First-principles data

- yttrium iridium carbide (YIrC2) in Amm2, (110) surface, 8.5 Å slab: r2SCAN computed smallest direct gap 0.423 eV